Simulation summary

| Crystal | Symmetry | System | Functional | Remark | Result | measured |
|---|---|---|---|---|---|---|
| CdZnS2 | P-4m2 | -3% biaxial strain in the (001) plane | DFT (PBEsol) | - | computed minimum direct band gap 1.177 eV | - |
| V6Pt7Ga8Al8 | Fm-3m | - | DFT (PBE) | - | formation enthalpy -0.5 eV atom⁻¹ | - |
| zincblende CuCl | - | - | DFT-LDA | - | harmonic mean of the directional hole effective masses 0.643 m₀ | hole mass 2 m_e (from emission band temperature shift, exciton-electron collision emission) |
| B1 Ga1 N2 | P6̄2m, hexagonal | at 0.5 GPa | GLLB-SC | - | conduction-band effective mass 0.49 m₀ | - |
| Hf1 N2 Ti1 | C2/m, monoclinic | +1.5% (100) biaxial strain | DFT (PBEsol) | - | unit-cell edge length a 10.11 Å; cell length b 3.135 Å; lattice parameter c 5.446 Å; crystal density 9.941 g cm⁻³; mean distance to the closest neighbouring atom 2.148 Å; d_min(Ti–first shell) 2.127 Å | - |
| Ba1 O6 Sr1 Ti2 | I4mm, tetragonal | +2% axial strain along [100] at fixed cross-section | DFT (PBE) | - | conduction-band effective mass 0.59 m₀ | - |
| Si2 Y1 | P6/mmm, hexagonal | - | r2SCAN meta-GGA | - | computed E_g 0.0 eV | Si2 Y1 (phase not stated): band gap 0 eV (metallic, no gap) |
| Ga1 In1 S3 | R3̄, rhombohedral | - | DFT (PBE) | - | lowest zone-center optical phonon frequency (negative if imaginary) 63.25 1/cm | - |
| Y2IrNi | Fm-3m | - | DFT (PBEsol) | - | crystal density 9.358 g cm⁻³; mean distance to the closest neighbouring atom 2.913 Å; unit-cell edge length a 6.726 Å; average of the 8 shortest interatomic distances from the Y site 2.913 Å | - |
| O4 Ti1 V1 | I4̄m2, tetragonal | -1.2% [001] uniaxial strain | DFT (PBE) | - | unit-cell edge length a 3.784 Å; lattice parameter c 9.461 Å; crystal density 3.991 g cm⁻³; mean distance to the closest neighbouring atom 1.931 Å; d_min(Ti–first shell) 1.938 Å; maximum first-shell bond length around titanium 2.016 Å | - |
| CdHgSTe | R3m | +3% biaxial strain in the (0001) plane, other dimensions held | DFT (PBE) | - | computed E_g 0.0 eV | - |
| Ag2 Al1 Ga1 Se4 | I4̄, tetragonal | - | DFT (PBE) | - | conduction-band effective mass 0.09 m₀ | - |
| Ge1 Sb2 Se4 | - | nanosheet | rev-vdW-DF2 | doubtful | electron affinity (EA) 5.0 eV | - |
| Ba3 Hf1 O9 Zr2 | Cmmm, orthorhombic | - | HSE06@PBE | - | computed E_g 5.1 eV | - |
| pyrite-type MgF₂ | - | at 10 GPa | DFT (PBE) | doubtful | harmonic mean of the directional hole effective masses 2.595 m₀ | - |
| Bi1 Nb1 O10 Sb2 | Pm, monoclinic | - | SevenNet-l3i5 (machine-learned potential) | - | volume per atom 15 Å3/atom | - |
| Cs3 Fe1 K3 O4 | P6₃mc, hexagonal | - | PBE+U | - | formation enthalpy -1.3 eV atom⁻¹ | - |
| S1 Se3 Zr2 | P3̄m1, trigonal | - | GFN1-xTB (tight binding) | doubtful: it relaxed to a cell whose proportions differ from the given one's by over 8% | volume per atom 23 Å3/atom | - |
| C1 N1 Ti4 | I4̄m2, tetragonal | - | GFN1-xTB (tight binding) | - | volume per atom 12 Å3/atom | - |
| high quartz (SiO₂) | - | +2% (0001) biaxial strain | DFT (PBE) | - | unit-cell edge length a 5.209 Å; lattice parameter c 5.453 Å; crystal density 2.336 g cm⁻³; mean distance to the closest neighbouring atom 1.629 Å; d_min(O–first shell) 1.629 Å; maximum first-shell bond length around oxygen 1.629 Å | unstrained SiO2 (high quartz (hexagonal), P6222): a = 5.01, c = 5.47 Å (high-temperature form); unstrained SiO2 (β-quartz, P6222): density 2.53 g/cm³ (high-temperature phase) |
| Cd3ZnSe4 | P3m1 | +4.5% shear strain between [11-20] and [1-100] | DFT (PBE) | - | computed E_g 0.5 eV | - |
| CaZnO2 | R-3m | - | DFT-LDA | doubtful: it includes the strain energy of another functional's geometry | formation enthalpy -2.3 eV atom⁻¹ | - |
| In1 Li1 O1 Te1 | Pmm2, orthorhombic | under biaxial strain of +1.6% in the (001) plane, other dimensions fixed | DFT (PBE) | - | density of states within about 0.2 eV of the Fermi energy 0.233 states/eV per atom; Fermi-surface average of v_F 4.359 10⁵ m/s | - |
| Ga3 Re1 | P4₂/mnm, tetragonal | - | DFT-LDA | doubtful: it includes the strain energy of another functional's geometry | formation enthalpy -0.1 eV atom⁻¹ | - |